LAK predicts that O-vacancy defect in a sandwich of Pt(111), amorphous HfO₂ and Pt(111) (interface #2, 2.1 Å from the electrode's outermost atomic layer, first shell of 2 Hf and 1 Pt, 9.9×10¹³/cm²) (remark: one site in one model; run without spin; only its sign was checked against measurements) has a shift of the electron barrier (positive if the effective work function rises) of 0.02 eV. r²SCAN+rVV10 gives the etch step *ZnF2 + HF(g) → *ZnF2-F + H (on 1 O) (HF splitting its H-F bond) on fluorinated wurtzite ZnO(10-10), with 11.9 F per nm² (1.34 nm² cell) (remark: the surface is metastable, as it has a lower form) a zero-point correction to the adsorption energy before reaction of 0.08 eV and a zero-point correction to the reaction energy (from the separated reactants to the product) of 0.07 eV. r²SCAN+rVV10 gives one Kr atom in amorphous Si4O5N2 (at one cell's bottleneck, in a ring of 8 Si, 3 N and 5 O atoms, centred 1.86 Å from the nearest atom of the undisturbed glass, closest contact Kr to O 2.57 Å, at the transition state) (remark: a learned potential made the glass) a Bader charge of Kr of 0.01 e, a largest displacement of an atom of the glass of 0.90 Å and a strain energy of the glass of 0.99 eV. DLPNO-CCSD(T)/CBS//B3LYP-D4 plus ωB97M-V/SMD solvation predicts that the aqueous cleavage of the B-O bond of [BF2(OH)-OH]⁻ by HF (3 further explicit waters, etchant at 1 mol/L, dissociative path) (remark: this method missed its lab check) has a Gibbs energy of the reactant complex relative to the separated reactants (25 °C) of 11.1 kJ/mol, a Gibbs energy of the intermediate relative to the separated reactants (with the bond broken and nothing in its place, 25 °C) of 54.3 kJ/mol and a Gibbs energy of the product complex relative to the separated reactants (25 °C) of -13.6 kJ/mol. DFT-r2SCAN gives fluorine substituting for oxygen in amorphous indium gallium oxide with In:Ga = 1:1 (parent site O, CN = 4: Ga (2.02 Å), In (2.09, 2.17, 2.33 Å)) (remark: a learned potential made the glass; not checked against measurements; one site in one model) a reaction energy of filling the O vacancy (negative if favourable) (from ½F2, charge 0 when empty and +1 when filled, Fermi level at the conduction band minimum) of -4.04 eV and a reaction energy of filling the O vacancy (negative if favourable) (from ½F2, charge +2 when empty and +1 when filled, Fermi level at the conduction band minimum) of -5.12 eV. DFT-r2SCAN predicts that a Zn atom (neighbours O at 1.92, 1.96, 1.99 and 2.20 Å; H at 1.69 Å; nearest metal Zn at 2.73 Å; 1.69 Å from the defect) at interstitial H (charge -1; as H on metal; nearest metals Zn at 1.7 Å, In at 1.9 Å, In at 2.6 Å, Zn at 2.7 Å and In at 3.0 Å) in a-In–Ga–Zn–O with cation ratio In:Ga:Zn = 2:1:1 (remark: such values missed their lab check; a learned potential made the glass; usually not the lowest form at this charge) has a quadrupole coupling C_Q of ⁶⁷Zn of 17.1 MHz and a field-gradient asymmetry η of 0.20. LAK + Boltzmann transport with a constant mean free path gives BCl₆Sc₄ in Pbam (r2SCAN-relaxed structure, c < a < b) (remark: not checked against measurements) a transverse orbital magnetoresistance Δρ/ρ (averaged over three axes, with field times mean free path at 100 T nm) of 0.28 %, a transverse orbital magnetoresistance Δρ/ρ (averaged over three axes, with field times mean free path at 1000 T nm) of 19 %, a longitudinal orbital magnetoresistance Δρ/ρ (averaged over three axes, with field times mean free path at 100 T nm) of 0.12 % and a longitudinal orbital magnetoresistance Δρ/ρ (averaged over three axes, with field times mean free path at 1000 T nm) of 4.0 %. rev-vdW-DF2 gives the SiH₄ adsorbate on a Ni/Si-terminated NiSi(010) slab (bulk axes b < a < c) (remark: some starts fell apart, so it may be short-lived) a shortest bond from adsorbate Si to surface Ni of 2.31 Å, a shortest bond from adsorbate H to surface Ni of 1.60 Å and a longest Si-H bond length within the adsorbate of 1.70 Å. HSE06 on r²SCAN geometries predicts that a Ga atom (bonded to 4 O; 3.30 Å from the defect) at interstitial H (charge -1; as a hydroxyl; nearest metals Zn at 2.4 Å, In at 2.5 Å, In at 2.6 Å, In at 2.9 Å and In at 3.1 Å) in a-In–Ga–Zn–O with cation ratio In:Ga:Zn = 5:1:3 (remark: such values missed their lab check; a learned potential made the glass; it may ionize in a larger cell; metals trap two of the electrons, and in HSE06 such forms are almost never as stable as charge +1; includes a lasting rearrangement of the glass; the sign means little, as η is near 1) has a quadrupole coupling C_Q of ⁷¹Ga of 16.0 MHz. rev-vdW-DF2 gives Ti(CH3)2Cp adsorbed on Si/Ti-terminated C54-TiSi2(131) (axes a < b < c) a net Bader charge on the adsorbate of -0.47 e, a work function change on adsorption (one adsorbate per 1.11 nm²) of -0.72 eV and a highest harmonic wavenumber of the adsorbate of 3146 cm-1. HSE06 (relaxed in HSE06) predicts that fluorine substituting for oxygen in amorphous gallium zinc oxide with Ga:Zn = 1:5 (on the site of a host O formerly bound to Zn (1.93 Å), Zn (1.95 Å), Zn (1.95 Å) and Zn (2.02 Å)) (remark: a learned potential made the glass; not checked against measurements; one site in one model) has a reaction energy of filling the O vacancy (negative if favourable) (from ½F2, charge 0 when empty and +1 when filled, Fermi level at the conduction band minimum) of -3.70 eV and a reaction energy of filling the O vacancy (negative if favourable) (from ½F2, charge +2 when empty and +1 when filled, Fermi level at the conduction band minimum) of -5.83 eV. ωB97M-V/SMD//B3LYP-D4 gives the second transition state in the aqueous cleavage of the Si-O bond of Si(OH)-O at a corner of the prism Si6O9, on the edge between its two triangles, whose other corners bear H (a cluster model of SiO2) by HF (3 further explicit waters, etchant at 1 mol/L, associative path; at this point: 2 H transfers) a Si-O Wiberg bond order (bond to the leaving group) of 0.37, an intrinsic atomic orbital charge on the central Si of 1.92 e and an intrinsic atomic orbital charge on the leaving O of -0.88 e. DFT-HSE06 predicts that C on the O site (CO) in alpha-quartz O₂Si in P3₂21 (spin-polarized, total moment 1 μB at charge state +1 and 2 μB at charge state 0, not the lowest-energy structure but a metastable one at charge state +1) (remark: one charge is never the lowest (negative U); such barriers missed their lab check, and real ones can be far lower) has a classical capture barrier from the configuration-coordinate curves (hole capture at charge 0) of 0.03 eV and a Marcus capture barrier (hole capture at charge 0) of 0.01 eV. detailed balance with unit sticking on rev-vdW-DF2 predicts that CH₃F on tetragonal WSi₂(112) with Si termination (remark: this method missed its lab check on binding energies) has a log10 of the desorption rate constant in s⁻¹ (200 °C) of 12.1, a log10 of the desorption rate constant in s⁻¹ (300 °C) of 12.3 and a log10 of the desorption rate constant in s⁻¹ (400 °C) of 12.4. HSE06 (partly with r²SCAN force constants) + T-matrix and Boltzmann transport gives As on the Si site (AsSi) in 4H-CSi (4H, Si(k) site, q = +1, defect concentration 1×10²⁰ cm⁻³, free-carrier scattering neglected) (remark: the same calculation in r2SCAN missed its lab check on dopants that give free carriers; the defect's scattering is probably a little low) a mean phonon-defect scattering rate from the force-constant change alone (2 THz) of 0.0025 ns⁻¹, a mean phonon-defect scattering rate from the force-constant change alone (3 THz) of 0.016 ns⁻¹, a mean phonon-defect scattering rate from the force-constant change alone (4 THz) of 0.057 ns⁻¹, a mean phonon-defect scattering rate from the force-constant change alone (6 THz) of 0.32 ns⁻¹, a mean phonon-defect scattering rate from the force-constant change alone (8 THz) of 1.8 ns⁻¹ and a mean phonon-defect scattering rate from the force-constant change alone (12 THz) of 4.4 ns⁻¹. scalar-relativistic r²SCAN gives an isolated neutral Mg–Y atom pair (lowest electronic state found, classical scattering, repulsive part of the potential, Mg projectile on a stationary Y target, lab-frame energy) (remark: not checked against measurements) a nuclear stopping cross section (at 127 eV) of 162 eV Å², a nuclear stopping cross section (at 382 eV) of 263 eV Å², a nuclear stopping cross section (at 1273 eV) of 425 eV Å² and a nuclear stopping cross section (at 3820 eV) of 587 eV Å². a collision-limit estimate on r²SCAN-D4//PBE0-D3(BJ) gives the gas-phase reaction Ti(CH2Ph)(NMe2)3 → Ti(NMe2)3 + CH2Ph (remark: not checked against measurements) a log10 of an upper bound on the high-pressure rate constant in s⁻¹ (200 °C) of -5.8, a log10 of an upper bound on the high-pressure rate constant in s⁻¹ (300 °C) of -1.3 and a log10 of an upper bound on the high-pressure rate constant in s⁻¹ (400 °C) of 1.9. r²SCAN+rVV10 predicts that the reaction O-H* + Hf(NMe2)4 → O-Hf(NMe2)3* + HNMe2 (Hf(NMe2)4 = tetrakis(dimethylamido)hafnium) at a full inhibitor layer of acetic acid (bound by AcOH + OH* → C2H3O2* + H2O; 4.1 per nm²), less one molecule per cell, on a-TiO₂ with a surface OH coverage of 4.1 per nm² (in-plane cell area 1.46 nm²) (remark: not checked against measurements; from a constrained structure, not a true saddle; one patch of a glass that a learned potential made) has a transition-state energy (relative to the separated reactants) of -1.27 eV and a shift of the transition-state energy by the inhibitor (inhibited less uninhibited surface, each at its best site) of 0.92 eV. r²SCAN+rVV10 predicts that the reaction MoO2Cl2 → MoO2Cl* + Cl* at a full inhibitor layer of bis(dimethylamino)dimethylsilane (bound by SiMe2(NMe2)2 → SiC4H12N* + C2H6N*; 1.1 per nm²) on bare TiN(100) (1.78 nm² cell) (remark: not checked against measurements) has a reaction energy (from the separated reactants to the adsorbed products) of -4.14 eV. r²SCAN+rVV10 gives the reaction O(surface) + 2 HBr(g) → 2 Br(surface) + H2O(g) on initially bare monoclinic HfO2(-111), after replacing 0.8 O per nm² by 2 Br each (1.31 nm² cell) (remark: not checked against measurements) a mean reaction energy (from zero up to this coverage) of -2.49 eV. optB88-vdW//PBE0-D3(BJ) gives the gas-phase reaction Al(hfac)Cl2 → Al(hfac)Cl + Cl (hfac: hexafluoroacetylacetonate) (remark: not checked against measurements) a reaction enthalpy at 298 K of 430.7 kJ/mol. ωB97M-V//ωB97X-D3(BJ) gives gaseous SnMeF (name: fluoro(methyl)tin) a Sn 5p share of the extra electron's orbital in the relaxed anion of 93 % and a root-mean-square radius of the extra electron's orbital in the relaxed anion of 2.2 Å. DFT-PBEsol predicts that CuAu-type BiNa (after r2SCAN structural relaxation) (remark: without dispersion, so weakly bound layers or chains may lie too far apart; the lattice has imaginary phonons at 295 K in one or more functionals) has a mean Fermi velocity of 13.2 ×10⁵ m/s. DFT (LDA) predicts that wurtzite AlN with Mg on 25% of the cation sites and Zr on 25% of the cation sites, with the dopants filling whole columns along c (stress-free, Al24Mg12Zr12N48 cell, single domain) (remark: not checked against measurements) has an elastic constant C11 of 281 GPa, an elastic constant C12 of 152 GPa, an elastic constant C13 of 125 GPa, an elastic constant C33 of 190 GPa and an elastic constant C44 of 99 GPa. DFT-r2SCAN gives substitutional Se (SeC) in diamond (C) (charge state +2) an on-site force constant of Se (in any direction) of 53.0 eV/Å². transition-state theory on r²SCAN+rVV10 with PBEsol's prefactor predicts that an adsorbed Rh monomer at a type-B step (triangular microfacet) on Ru(0001) (remark: this method missed its lab check on barriers; the program warned about an electronic state; the slab's magnetism may be an artefact; the prefactor is assumed, and may be tenfold off) has a rate per path of descending the step by exchange (25 °C) of 40 s⁻¹, a rate per path of descending the step by exchange (100 °C) of 6300 s⁻¹, a rate per path of descending the step by exchange (250 °C) of 2e+06 s⁻¹ and a rate per path of descending the step by exchange (400 °C) of 5e+07 s⁻¹. HSE06-D3(BJ)//r²SCAN+rVV10 predicts that the etch step *InCl2 + Cl2(g) → *InCl2-Cl + Cl (on 1 As and 1 In) (Cl2 splitting its Cl-Cl bond; once the site has reacted with 2 Cl2) on clean In₀.₅Ga₀.₅As(110) slab (1.46 nm² slab cell) (remark: not checked against measurements; the alloy is an ordered stand-in) has an energy of the same dissociation (from the separated reactants to its lowest product found, which may be bonded otherwise than in the equation) of -2.70 eV. DFT-r2SCAN gives nitrogen substituting for oxygen in amorphous indium zinc oxide with In:Zn = 1:3 (-1 charge state, nitride N coordinated by one Zn (2.01 Å) and three In (2.07, 2.09, 2.19 Å)) (remark: a learned potential made the glass) a highest harmonic wavenumber of the defect's atoms, with the host held of 672 cm-1 and a Bader charge of that N of -1.46 e. HSE06 on r²SCAN+rVV10 geometries gives layered hexagonal phase of AlN containing calcium at 33.3% and tantalum at 16.7% of the cation sites, constrained to stay flat (stress-free, Al₂₄Ca₁₆Ta₈N₄₈ SQS supercell, one configuration) (remark: this method missed its lab check) a theoretical band gap (counting any defect levels) of 2.45 eV. r²SCAN+rVV10 gives the reaction Ru(dmbd)(CO)3 → Ru(dmbd)(CO)2* + CO* (Ru(dmbd)(CO)3 = tricarbonyl(2,3-dimethylbutadiene)ruthenium) on clean (0001) facet of Co (in-plane cell area 0.84 nm²) (remark: not checked against measurements) a reaction energy (from the separated reactants to the adsorbed products, with the surface annealed) of -3.27 eV. HISS predicts that interstitial O in amorphous In-Ga-Zn oxide (In:Ga:Zn = 4:2:3) (at a site where it rests at charge 0 as a peroxide ion, with O bonded to Ga at 1.96 Å, In at 2.19 Å, and O bonded to In at 2.09 Å, Zn at 2.19 Å, In at 2.64 Å) (remark: a learned potential made the glass; not checked against measurements, and a related check on crystals missed; a single hole may be bound too weakly; one site in one model; includes a lasting rearrangement of the glass) has a transition level below conduction band (0/-1) of 1.21 eV, a transition level below conduction band (-1/-2) of 1.66 eV, a transition level above valence band (0/-1) of 2.11 eV and a transition level above valence band (-1/-2) of 1.65 eV. r²SCAN with HSE06 band edges predicts that a B interstitial defect (Bᵢ) in rocksalt MgO (remark: a lower state may be missing) has a zero phonon line (hole capture at charge 0) of 4.43 eV, a relaxation energy (hole capture at charge 0) of 1.28 eV, a mean phonon energy (hole capture at charge 0) of 115 meV, a lower bound on the Huang Rhys factor (hole capture at charge 0) of 11.1, a classical barrier to nonradiative capture (hole capture at charge 0) of 1.93 eV and an emission width at 300 K (hole capture at charge 0) of 0.92 eV.